DFT results

α-quartz SiO2 (P3_221), defect pair of a nitrogen-on-oxygen substitution and a germanium-on-silicon substitution, charge +1, spin 1, about C1 symmetry, nucleus: Ge with 3 O at 1.70 to 1.71 Å and 1 N at 1.90 Å, part of the defect, 1.9 Å from the atom with the most spin; DFT-HSE06 (remark: the isotropic part lacks core polarization); principal ⁷³Ge hyperfine value (smallest in size) 9.11 MHz; principal ⁷³Ge hyperfine value (middle in size) 9.39 MHz; principal ⁷³Ge hyperfine value (largest in size) 10.4 MHz
gaseous Ir(CH3O)Cl2; PW6B95-D3(BJ)//ωB97X-D3(BJ) (remark: a ground state's spin is unsure; strong spin-orbit coupling is left out); energy of the triplet relative to the singlet 11.3 kJ/mol